Crystal	Case	Functional	Remark	Result
amorphous In-Zn oxide (In:Zn = 2:1)	O atom (bonded to 3 In and 1 Zn; 3.88 Å from the defect) at an O vacancy holding two H (charge +2; as one H on metal and a hydroxyl; the missing O was bonded to 4 In; nearest metals In at 1.9 Å, In at 2.0 Å, In at 2.4 Å, In at 2.6 Å and In at 3.3 Å)	r²SCAN	such values missed their lab check; a learned potential made the glass; includes a lasting rearrangement of the glass	quadrupole coupling C_Q of ¹⁷O 3.50 MHz; field-gradient asymmetry η 0.32
InGaZnO4 (amorphous)	O atom (bonded to 1 In and 2 Ga; 2.75 Å from the defect) at an O vacancy (charge +2; the missing O was bonded to 1 In, 1 Ga and 2 Zn; nearest metals Zn at 1.9 Å, Ga at 2.0 Å, Zn at 2.4 Å, In at 2.5 Å and Ga at 3.2 Å)	r²SCAN	such values missed their lab check; a learned potential made the glass	quadrupole coupling C_Q of ¹⁷O 5.41 MHz; field-gradient asymmetry η 0.15
amorphous In-Ga-Zn oxide (In:Ga:Zn = 3:1:2)	O atom (bonded to 1 In and 3 Zn; 2.84 Å from the defect) at interstitial H (charge -1; as a hydroxyl; nearest metals In at 2.5 Å, In at 2.6 Å, Zn at 2.6 Å, Zn at 2.7 Å and Zn at 2.7 Å)	r²SCAN	such values missed their lab check; a learned potential made the glass; metals trap two of the electrons, and in HSE06 such forms are almost never as stable as charge +1; includes a lasting rearrangement of the glass	quadrupole coupling C_Q of ¹⁷O -2.40 MHz; field-gradient asymmetry η 0.20
amorphous oxide of Ga and Zn in the atomic ratio 5:1	O atom (bonded to 2 Ga and 1 Zn; 2.63 Å from the defect) at an O vacancy (charge 0; the missing O was bonded to 2 Ga and 1 Zn; nearest metals Ga at 1.4 Å, Ga at 1.6 Å, Zn at 2.3 Å, Ga at 2.8 Å and Ga at 3.2 Å)	HSE06 on r²SCAN geometries	such values missed their lab check; a learned potential made the glass	quadrupole coupling C_Q of ¹⁷O 6.02 MHz
amorphous In-Ga oxide (In:Ga = 1:5)	O atom (bonded to 3 Ga; 2.45 Å from the defect) at interstitial H (charge -1; as a hydroxyl; nearest metals Ga at 2.4 Å, Ga at 2.5 Å, Ga at 2.5 Å, Ga at 2.7 Å and Ga at 2.8 Å)	r²SCAN	such values missed their lab check; a learned potential made the glass; metals trap two of the electrons, and in HSE06 such forms are almost never as stable as charge +1	quadrupole coupling C_Q of ¹⁷O 5.65 MHz; field-gradient asymmetry η 0.42
amorphous In-Zn oxide (In:Zn = 1:2)	O atom (bonded to 1 In and 3 Zn; to 1 In and 4 Zn without the defect; 2.95 Å from the defect) at interstitial H (charge -1; as a hydroxyl; nearest metals Zn at 2.7 Å, In at 2.7 Å, Zn at 2.8 Å, Zn at 3.1 Å and Zn at 3.1 Å)	r²SCAN	such values missed their lab check; a learned potential made the glass; it may ionize in a larger cell; metals trap two of the electrons, and in HSE06 such forms are almost never as stable as charge +1; includes a lasting rearrangement of the glass	quadrupole coupling C_Q of ¹⁷O 3.44 MHz; field-gradient asymmetry η 0.45
amorphous In-Ga-Zn oxide (In:Ga:Zn = 2:1:1)	O atom (neighbours Zn at 1.93 Å (which has 4 O), In at 2.09 Å (6 O), In at 2.13 Å (5 O); 2.51 Å from the defect) at an O vacancy with one H 2.6 Å away (charge -1; as H on metal; the missing O was bonded to 2 In and 2 Zn; the metals nearest to the vacant site are Zn at 1.6 Å, In at 1.9 Å, In at 2.1 Å, Zn at 2.5 Å and Zn at 3.5 Å)	HSE06 on r²SCAN geometries	such values missed their lab check; a learned potential made the glass; metals trap two of the electrons, and in HSE06 such forms are almost never as stable as charge +1	quadrupole coupling C_Q of ¹⁷O 4.52 MHz; field-gradient asymmetry η 0.27
amorphous Ga-Zn oxide (Ga:Zn = 1:2)	O atom (bonded to 4 Zn; 3.03 Å from the defect) at interstitial H (charge -1; as a hydroxyl; nearest metals Zn at 2.2 Å, Zn at 2.4 Å, Zn at 2.4 Å, Zn at 2.5 Å and Zn at 2.6 Å)	HSE06 on r²SCAN geometries	such values missed their lab check; a learned potential made the glass; metals trap two of the electrons, and in HSE06 such forms are almost never as stable as charge +1; includes a lasting rearrangement of the glass; the sign means little, as η is near 1	quadrupole coupling C_Q of ¹⁷O 1.98 MHz
In-Ga-Zn oxide (amorphous, 5:1:3 metal atomic ratio)	O atom (bonded to 1 In, 1 Ga and 1 Zn; 3.28 Å from the defect) at an O vacancy holding one H (charge -1; as H on metal; the missing O was bonded to 2 In, 1 Ga and 1 Zn; nearest metals Ga at 1.8 Å, In at 2.1 Å, In at 2.2 Å, Zn at 2.2 Å and In at 3.5 Å)	LAK on r²SCAN geometries	such values missed their lab check; a learned potential made the glass; it may ionize in a larger cell; metals trap two of the electrons, and in HSE06 such forms are almost never as stable as charge +1	quadrupole coupling C_Q of ¹⁷O 4.27 MHz
amorphous oxide of Ga and Zn in the atomic ratio 1:1	O atom (bonded to 2 Ga and 1 Zn at 1.84 to 1.97 Å) (the lower in coupling of 2 such), melt-quench model no. 3, without defects	r²SCAN with semicore states	such values missed their lab check; a learned potential made the glass	quadrupole coupling C_Q of ¹⁷O 6.00 MHz
In-Ga-Zn oxide (amorphous, 3:1:1 metal atomic ratio)	O atom (bonded to 3 In and 1 Zn; 2.74 Å from the defect) at an O vacancy (charge 0; the missing O was bonded to 2 In, 1 Ga and 1 Zn; nearest metals Ga at 1.4 Å, In at 2.0 Å, In at 2.2 Å, Zn at 2.6 Å and Ga at 3.2 Å)	LAK on r²SCAN geometries	such values missed their lab check; a learned potential made the glass; it may ionize in a larger cell	quadrupole coupling C_Q of ¹⁷O 2.83 MHz
amorphous oxide of In and Zn in the atomic ratio 1:5	O atom (bonded to 3 In and 1 Zn; 2.77 Å from the defect) at interstitial H (charge -1; as H on metal; nearest metals Zn at 1.6 Å, In at 1.9 Å, Zn at 2.2 Å, Zn at 3.1 Å and In at 3.2 Å)	r²SCAN	such values missed their lab check; a learned potential made the glass; usually not the lowest form at this charge; includes a lasting rearrangement of the glass	quadrupole coupling C_Q of ¹⁷O -2.42 MHz; field-gradient asymmetry η 0.81
In-Ga-Zn oxide (amorphous, 1:1:4 metal atomic ratio)	O atom (bonded to 1 In, 1 Ga and 1 Zn at 1.83 to 2.09 Å), melt-quench model no. 6, without defects	LAK on r²SCAN geometries	such values missed their lab check; a learned potential made the glass	quadrupole coupling C_Q of ¹⁷O 5.03 MHz
amorphous In-Ga-Zn oxide (In:Ga:Zn = 1:4:1)	O atom (bonded to 1 Ga and 2 Zn at 1.84 to 1.91 Å), defect-free, quenched sample 8	LAK on r²SCAN geometries	such values missed their lab check; a learned potential made the glass	quadrupole coupling C_Q of ¹⁷O 4.25 MHz
amorphous oxide of In and Zn in the atomic ratio 5:1	O atom (bonded to 4 In; 3.55 Å from the defect) (the lower in coupling of 2 such) at interstitial H (charge -1; as H on metal; nearest metals In at 1.8 Å, Zn at 1.9 Å, In at 2.8 Å, Zn at 2.9 Å and In at 2.9 Å)	HSE06 on r²SCAN geometries	such values missed their lab check; a learned potential made the glass; usually not the lowest form at this charge	quadrupole coupling C_Q of ¹⁷O 1.11 MHz
In-Ga-Zn oxide (amorphous, 10:1:1 metal atomic ratio)	O atom (neighbours Zn at 1.86 Å (which has 4 O), In at 2.08 Å (6 O), In at 2.14 Å (4 O); 2.7 Å from the defect) at an O vacancy (charge 0; the missing O was bonded to 2 In, 1 Ga and 1 Zn; nearest metals In at 1.4 Å, Ga at 1.7 Å, In at 2.5 Å, Zn at 2.6 Å and In at 3.5 Å)	LAK on r²SCAN geometries	such values missed their lab check; a learned potential made the glass	quadrupole coupling C_Q of ¹⁷O 3.35 MHz; field-gradient asymmetry η 0.73
In-Ga-Zn oxide (amorphous, 2:3:1 metal atomic ratio)	O atom (bonded to 1 In, 1 Ga and 1 Zn; 2.93 Å from the defect) at interstitial H (charge -1; as a hydroxyl; nearest metals Ga at 2.3 Å, Ga at 2.4 Å, In at 2.7 Å, In at 2.8 Å and In at 3.0 Å)	LAK on r²SCAN geometries	such values missed their lab check; a learned potential made the glass; metals trap two of the electrons, and in HSE06 such forms are almost never as stable as charge +1; includes a lasting rearrangement of the glass	quadrupole coupling C_Q of ¹⁷O 4.59 MHz
In-Ga-Zn oxide (amorphous, 5:1:6 metal atomic ratio)	O atom (bonded to 1 In and 3 Zn; 2.37 Å from the defect) at an O vacancy with one H 2.1 Å away (charge -1; as H on metal; the missing O was bonded to 2 In and 2 Zn; the metals nearest to the vacant site are In at 1.4 Å, Zn at 2.2 Å, Zn at 2.6 Å, Zn at 2.7 Å and In at 2.7 Å)	LAK on r²SCAN geometries	such values missed their lab check; a learned potential made the glass; the structure isn't a minimum in HSE06; it may ionize in a larger cell; metals trap two of the electrons, and in HSE06 such forms are almost never as stable as charge +1; the sign means little, as η is near 1	quadrupole coupling C_Q of ¹⁷O 3.19 MHz
amorphous Ga-Zn oxide (Ga:Zn = 1:5)	O atom (bonded to 4 Zn at 1.98 to 2.05 Å), defect-free, quenched sample 3	r²SCAN with semicore states	such values missed their lab check; a learned potential made the glass	quadrupole coupling C_Q of ¹⁷O -1.73 MHz
amorphous oxide of Ga and Zn in the atomic ratio 2:1	O atom (bonded to 3 Ga; 3.81 Å from the defect) at interstitial H (charge -1; as H on metal; nearest metals Zn at 1.7 Å, Ga at 1.7 Å, Ga at 3.2 Å, Ga at 3.3 Å and Ga at 3.4 Å)	r²SCAN	such values missed their lab check; a learned potential made the glass; usually not the lowest form at this charge; includes a lasting rearrangement of the glass	quadrupole coupling C_Q of ¹⁷O 6.74 MHz; field-gradient asymmetry η 0.49
amorphous In-Ga-Zn oxide (In:Ga:Zn = 3:2:1)	O atom (bonded to 2 In, 1 Ga and 1 Zn; 3.95 Å from the defect) at an O vacancy holding one H (charge -1; as H on metal; the missing O was bonded to 2 In and 1 Ga; nearest metals In at 1.9 Å, In at 2.1 Å, Ga at 2.4 Å, Ga at 3.3 Å and Ga at 3.4 Å)	LAK on r²SCAN geometries	such values missed their lab check; a learned potential made the glass; it may ionize in a larger cell; metals trap two of the electrons, and in HSE06 such forms are almost never as stable as charge +1	quadrupole coupling C_Q of ¹⁷O -2.87 MHz
amorphous oxide of In and Ga in the atomic ratio 2:1	O atom (bonded to 1 In and 2 Ga; 3.04 Å from the defect) at an O vacancy holding one H (charge -1; as H on metal; the missing O was bonded to 1 In and 2 Ga; nearest metals Ga at 1.8 Å, Ga at 2.0 Å, In at 2.4 Å, Ga at 2.8 Å and In at 3.1 Å)	LAK on r²SCAN geometries	such values missed their lab check; a learned potential made the glass; it may ionize in a larger cell; metals trap two of the electrons, and in HSE06 such forms are almost never as stable as charge +1	quadrupole coupling C_Q of ¹⁷O 4.88 MHz
In-Ga-Zn oxide (amorphous, 2:1:2 metal atomic ratio)	O atom (neighbours Ga at 1.84 Å (which has 4 O), Zn at 1.92 Å (4 O), Zn at 2.04 Å (4 O), Zn at 2.39 Å (4 O); 2.91 Å from the defect) at an O vacancy holding one H (charge -1; as H on metal; the missing O was bonded to 1 In, 1 Ga and 1 Zn; nearest metals Ga at 1.5 Å, Zn at 1.9 Å, In at 2.0 Å, Zn at 3.4 Å and Zn at 3.7 Å)	HSE06 on r²SCAN geometries	such values missed their lab check; a learned potential made the glass; it may ionize in a larger cell; metals trap two of the electrons, and in HSE06 such forms are almost never as stable as charge +1	quadrupole coupling C_Q of ¹⁷O -3.73 MHz; field-gradient asymmetry η 0.44
Ga2O3 (amorphous)	O atom (bonded to 3 Ga; 2.41 Å from the defect) at an O vacancy holding one H (charge -1; as H on metal; the missing O was bonded to 3 Ga; nearest metals Ga at 1.5 Å, Ga at 1.7 Å, Ga at 2.0 Å, Ga at 3.1 Å and Ga at 3.3 Å)	r²SCAN	such values missed their lab check; a learned potential made the glass; metals trap two of the electrons; the sign means little, as η is near 1	quadrupole coupling C_Q of ¹⁷O 4.10 MHz; field-gradient asymmetry η 0.90